Computed values

Q: What does LAK ΔSCF on r2SCAN geometries give for an In atom (with a share of the trapped electrons; neighbours O at 2.10, 2.27, 2.30, 2.39 and 2.47 Å; nearest metal In at 2.89 Å; 2.82 Å from the defect) at interstitial H (charge -1; as a hydroxyl; nearest metals Ga at 2.3 Å, Zn at 2.5 Å, Ga at 2.6 Å, In at 2.8 Å and In at 2.8 Å) in amorphous In-Ga-Zn oxide (In:Ga:Zn = 3:2:1) (remark: not checked against measurements; a learned potential made the glass; metals trap two of the electrons, and in HSE06 such forms are almost never as stable as charge +1; includes a lasting rearrangement of the glass; without the cell's charged background, about 0.2 eV higher per unit of positive charge)?
A: The ΔE<sub>B</sub>(In 3d) with respect to the pristine-film In average is -0.15 eV.

Q: What does rev-vdW-DF2 give for the splitting of Al(C<sub>2</sub>H<sub>5</sub>)<sub>3</sub>Cl* into Al(C<sub>2</sub>H<sub>5</sub>)<sub>2</sub>Cl* and C<sub>2</sub>H<sub>5</sub>* on the Al<sub>3</sub>Ti(110) surface with aluminum as the outermost layer (remark: this method missed its lab check; an earlier saddle may be higher; only an estimate, as no saddle converged; further bonds break past the saddle)?
A: The barrier height from the adsorbed reactant to the transition state is 0.27 eV.

Task: estimate the transition-state theory on r2SCAN+rVV10 result for the reaction phenol → C6H5O* + H* (by C-H scission) on bare W(110) (1.13 nm² cell, gas at 10 Pa) (remark: this method missed its lab check on sticking probabilities; assumes that the H is carried off; with estimated vibrations).
Answer: log10 of net reaction events per site per second at 150 °C, disregarding competing reactions 3.4, log10 of net reaction events per site per second at 250 °C, disregarding competing reactions 4.3, log10 of net reaction events per site per second at 350 °C, disregarding competing reactions 4.3 and log10 of net reaction events per site per second at 450 °C, disregarding competing reactions 4.3

Q: What does TASK give for H_i near the SiO<sub>2</sub>/Si<sub>0.75</sub>Ge<sub>0.25</sub>(001) interface, Si<sub>0.75</sub>Ge<sub>0.25</sub> strained to Si (distance to interface 1 = 0.4 Å, in a-SiO<sub>2</sub>, CN(Si) = 1 at q = +1, CN(Si) = 1 at q = -1) (remark: one site in one model; includes a wider rearrangement of the stack; the same calculation in HSE06 missed its lab check)?
A: The thermodynamic charge transition level ε(+1/-1) referenced to the Si<sub>0.75</sub>Ge<sub>0.25</sub> valence band maximum is 0.58 eV.

Q: What does r²SCAN give for a Si dangling bond (backed by two Si and one O) near the interface of HfO2 on Si(001) (0.6 Å into the Si from interface 2, the lower (001) face of Si against HfO2, total charge 0, reaction: Si-H + H′2 → Si-H′ + HH′) (remark: one path at one site in one model; the products have a lower arrangement; the same calculation in HSE06 missed its lab check)?
A: The barrier height for the reverse reaction is 1.34 eV.

Task: estimate the DD-PBE0 result for molecular N<sub>2</sub> at an interstitial site in a-In-Ga-O (In:Ga atomic ratio 1:5) (relative to N<sub>2</sub> gas with E<sub>F</sub> at the conduction band minimum, for a void-adjacent site whose q = 0 configuration is molecular N<sub>2</sub> with neither N metal-bound) (remark: a learned potential made the glass; not checked against measurements; without dispersion; one site in one model).
Answer: E^f (q = 0) 1.45 eV

Task: estimate the transition-state theory on HSE06-D3(BJ)//r2SCAN+rVV10 result for CF3COOH adsorbed on amorphous SiO<sub>2</sub> with 4.1×10¹⁴ OH/cm² (supercell area of 1.45 nm²) (remark: not checked against measurements; one patch of a glass that a learned potential made; the slab has a lower form).
Answer: Arrhenius E<sub>des</sub> for intact molecular desorption at 250 °C 0.87 eV, log10 of the rate coefficient for molecular desorption in s⁻¹ at 150 °C 7.4, log10 of the rate coefficient for molecular desorption in s⁻¹ at 250 °C 9.4, log10 of the rate coefficient for molecular desorption in s⁻¹ at 350 °C 10.7 and log10 of the rate coefficient for molecular desorption in s⁻¹ at 450 °C 11.7

Task: estimate the r²SCAN result for a Ga atom (bonded to 6 O; 3.81 Å from the defect) at an O vacancy holding one H (charge -1; as H on metal; the missing O was bonded to 3 Ga; nearest metals Ga at 1.4 Å, Zn at 2.0 Å, Ga at 2.3 Å, Zn at 3.0 Å and Ga at 3.2 Å) in amorphous In-Ga-Zn oxide (In:Ga:Zn = 1:2:1) (remark: not checked against measurements; a learned potential made the glass; metals trap two of the electrons, and in HSE06 such forms are almost never as stable as charge +1; without the cell's charged background, about 0.2 eV higher per unit of positive charge; with the core hole its sign may differ).
Answer: Ga 1s binding energy shift without final-state effects, relative to the Ga average in the defect-free film 0.26 eV and initial-state ΔBE(Ga 1s) vs. the same atom without the defect -0.01 eV

Q: What does rev-vdW-DF2 give for the band of the O-H stretch of hydrogen-bonded OH bonded to Ge (one mode per cell) at the reacting site after the step O-H* + Hf(NEtMe)4 → O-Hf(NEtMe)3* + HNEtMe on Ge(100)-(2×1) with coadsorbed OH and H (one pair per dimer, all OH along one edge of the dimer row) (simulation cell of 1.3 nm²) (remark: the product may have lower forms)?
A: The mean bond distance of the stretching bonds is 1.001 Å.

Q: What does HSE06 (relaxed in HSE06) give for O-site F in amorphous In-Ga mixed oxide ([In]:[Ga] = 1:2) (O site, d(O–Ga) = 1.88, 1.94, 2.03, 2.07 Å in the pristine structure) (remark: a learned potential made the glass; not checked against measurements; one site in one model; includes a lasting rearrangement of the glass)?
A: The transition level (+1/-1) below E<sub>c</sub> is -0.53 eV.

Q: What does r²SCAN give for a Zn atom (bonded to 4 O at 1.90 to 2.08 Å) in amorphous In-Zn oxide (In:Zn = 1:3) (defect-free, quenched sample 2) (remark: such values missed their lab check; a learned potential made the glass)?
A: The ⁶⁷Zn quadrupolar coupling constant C_Q is -27.8 MHz and the electric-field-gradient (EFG) asymmetry η is 0.13.

Q: What does harmonic transition-state theory on RPBE//rev-vdW-DF2 give for the conversion of adsorbed CH<sub>3</sub>CH<sub>2</sub>C(O)CHCHCHCH and adsorbed oxygen into adsorbed CH<sub>3</sub>CH<sub>2</sub>C(O)CHCHCCH and adsorbed OH on Mo(110)?
A: The common logarithm of the rate constant of the forward reaction in s⁻¹ per site, at 200 °C and unit coverages is -4.4, the common logarithm of the rate constant of the forward reaction in s⁻¹ per site, at 300 °C and unit coverages is -1.3, the common logarithm of the rate constant of the forward reaction in s⁻¹ per site, at 400 °C and unit coverages is 0.9 and the log₁₀(k_−1/s⁻¹), reverse step, per site with θ = 1 for each reacting adsorbate, T = 300 °C is 2.2.

Task: estimate the RPBE-D3(0) on r2SCAN+rVV10 geometries result for one He atom on free-standing monolayer 1T-HfS2 with one S vacancy in the upper face (remark: r2SCAN+rVV10 missed its lab check on the few such cases measured; partly strain, at r2SCAN+rVV10's lattice constant).
Answer: relative energy of the membrane-crossing TS (free gas + sheet = 0) 2.34 eV and barrier to pass through the sheet from its physisorption well on the upper side 2.38 eV

Q: What does rev-vdW-DF2 give for Ni(EtCp) adsorbed on Ni/Si-terminated NiSi(010) (axes b < a < c)?
A: The net Bader charge of the adsorbate is -0.87 e, the work function shift on adsorption at 1 adsorbate per 1.16 nm² is -0.90 eV and the highest-frequency harmonic mode of the adsorbate is 3107 cm-1.

Task: estimate the r2SCAN-D4//ωB97X-D3(BJ) (ωB97X-V for some structures) result for an intermediate formed en route to RuH(O)<sub>3</sub>(BH<sub>2</sub>O) in the gas-phase addition reaction between RuO<sub>4</sub> and BH<sub>3</sub> (singlet state, after bond formation but before bond cleavage) (remark: not checked against measurements).
Answer: 298 K enthalpy referenced to the isolated reactants -53.1 kJ mol⁻¹

Task: estimate the HSE06 on r2SCAN+rVV10 geometries result for a Pca2_1 Hf<sub>0.5</sub>Zr<sub>0.5</sub>O<sub>2</sub> (001) slab in vacuum (6 cation layers) (polar axis c, Hf and Zr in alternate planes, in-plane lattice relaxed, with areas as cut, with 1 × (OH⁻ added on the positive face and H⁺ added on the negative face) per 26 Å² cell) (remark: not checked against measurements).
Answer: surface energy γ (mean of both faces, relative to the crystal and free H2O at 0 K) 1.17 J/m², total energy referenced to the bulk monoclinic (P21/c) crystal and isolated H<sub>2</sub>O molecules at T = 0 K 387.9 meV per cation and energy of the parent bulk crystal relative to the bulk monoclinic (P21/c) phase 67.1 meV per cation

Q: What does ωB97M-V/C-PCM//B3LYP-D4 give for the aqueous cleavage of the Ge-S bond of Ge(OH)3-SGeH3 (a cluster model of sulfur-passivated germanium) by F⁻ (1 M etchant, 3 more waters treated explicitly, associative channel) (remark: this method missed its lab check)?
A: The ΔG of the reactant complex vs. separated reactants (25 °C) is 6.8 kJ mol⁻¹, the free energy of the Ge–F bond-forming transition state TS1 relative to the isolated reactants at 25 °C is 26.2 kJ mol⁻¹, the G(adduct intermediate) − G(separated reactants) at 25 °C is 0.2 kJ mol⁻¹, the G(TS2) − G(separated reactants) for the Ge–S bond-breaking step at 25 °C is 25.0 kJ mol⁻¹ and the Gibbs energy ΔG of the post-reactive complex relative to the reactants at infinite separation (25 °C) is 17.4 kJ mol⁻¹.

Task: estimate the r2SCAN with HSE06 band edges result for substitutional As on the Si site (As<sub>Si</sub>) in 4H-silicon carbide (Wyckoff site 2a, coordination number 4 with C ligands, mean distance 1.88 Å, optimal growth conditions for this dopant, elemental-referenced chemical potentials 0 eV (As) and -0.59 eV (Si)) (remark: not checked against measurements).
Answer: defect formation energy at the valence band maximum (q = +1) 0.15 eV and defect formation energy at mid-gap 1.72 eV

Q: What does HSE06 on r2SCAN geometries give for an O atom (bonded to 1 In and 2 Ga; 2.46 Å from the defect) at an O vacancy (charge +2; the missing O was bonded to 1 Ga and 2 Zn; nearest metals Zn at 2.0 Å, Ga at 2.1 Å, Zn at 2.3 Å, In at 3.5 Å and Ga at 3.6 Å) in amorphous multicomponent oxide with In, Ga and Zn cations in a mole ratio of 4:2:3 (remark: such values missed their lab check; a learned potential made the glass)?
A: The nuclear quadrupole coupling constant C_Q of ¹⁷O is 5.83 MHz.

Q: What does r2SCAN-D4//ωB97X-D3(BJ) give for the gas-phase protolysis MoH2Cp2 + HI → MoH2CpI + CpH (remark: the same calculation in ωB97M-V missed its lab check on transition metals' reaction enthalpies)?
A: The Δ<sub>r</sub>H(298 K) is 122.1 kJ mol⁻¹.

Task: estimate the rev-vdW-DF2 result for the reaction Ta(NH3)* → Ta* + NH3* on N-terminated ε-TaN(10-11) (remark: this method missed its lab check).
Answer: barrier height from the adsorbed reactant to the transition state 1.08 eV

Q: What does DD-PBE0 give for O-site N in amorphous In-Ga mixed oxide ([In]:[Ga] = 2:1) (O site originally coordinated by Ga (1.81 Å) and two In (2.14, 2.28 Å), E<sub>F</sub> at the CBM, referenced to ½N<sub>2</sub> and ½O<sub>2</sub>) (remark: a learned potential made the glass; not checked against measurements, and a related check on crystals missed; one site in one model)?
A: The E^f (q = +1) is 5.73 eV and the E^f (q = -1) is 3.76 eV.

Q: What does HSE06 on r2SCAN+rVV10 geometries give for tetragonal (P42/nmc) ZrO<sub>2</sub>:Sr with Sr at a cation-site fraction of 3.12% and compensating V_O at an O-site fraction of 1.56% (film constrained in plane to the (111) net of the polar phase, biaxially strained by +1%, own lowest-energy orientation, alloy modeled by one Zr<sub>31</sub>SrO<sub>63</sub> SQS) (remark: not checked against measurements)?
A: The highest occupied energy level vs. that of the ferroelectric Pca2_1 film, aligned on the anions is -0.04 eV and the conduction-band-minimum shift from the polar Pca21 film's value, anion-aligned is 0.46 eV.

Task: estimate the r2SCAN+rVV10 result for the band of the twist of NH2 bonded to two Si (mixed with the Mo-N stretch of N bonded to Mo and Si; the higher in wavenumber of 2 such; one mode per cell) at the reacting site after the step N-MoF5* + NH3 → N-MoF4(NH2)* + HF (earlier: MoF6 binds at N-H and loses F as HF; one surface proton had also moved) on β-Si<sub>3</sub>N<sub>4</sub>(0001) (NH<sub>2</sub>: 6.0 nm⁻², NH: 6.0 nm⁻²) (simulation cell of 1.5 nm²) (remark: the product may have lower forms).
Answer: relative contribution of the named vibration to the band 58 %